Calculations on an In atom (bonded to 6 O; 3.63 Å from the defect) at an O vacancy holding one H (charge -1; as H on metal; the missing O was bonded to 3 In and 1 Zn; nearest metals In at 2.1 Å, Zn at 2.3 Å, In at 2.5 Å, In at 2.8 Å and Ga at 3.0 Å) in InGaZnO₄ in the amorphous state with LAK on r²SCAN geometries (remark: such values missed their lab check, which had only other elements; a learned potential made the glass; it may ionize in a larger cell; metals trap two of the electrons, and in HSE06 such forms are almost never as stable as charge +1; includes a lasting rearrangement of the glass) yield a ¹¹⁵In C_Q of 219 MHz.